Simulation summary

the gas-phase ligand exchange Ni(tmeda)Cl2 + Al(C2H5)3 → Ni(tmeda)(C2H5)Cl + Al(C2H5)2Cl (tmeda: tetramethylethylenediamine) was studied in ωB97X-D3(BJ) (remark: a ground state's spin is unsure), where its length of the newly formed Ni–C bond in the first product equals 1.99 angstrom, its Mayer bond order of the new Ni-C bond in the first product equals 0.94 and its Ni Hirshfeld charge (first product) equals 0.24 e.

Within ωB97X-D3(BJ), an intermediate of the gas-phase ligand exchange NiCp(NO) + AlH3 → NiH(NO) + AlH2Cp (singlet, with both the reactant and the product bonds) (remark: spin-contaminated) is found to have a Ni–C separation for the bond that undergoes scission in the reaction of 2.11 angstrom, a Mayer bond order of the Ni–C bond broken in the reaction of 0.83, an Al–H separation for the bond that undergoes scission in the reaction of 1.69 angstrom, a Mayer bond order of the Al–H bond broken in the reaction of 0.52, a Ni–H distance (bond formed in the reaction) of 1.60 angstrom and a Mayer bond order of the Ni–H bond formed in the reaction of 0.46.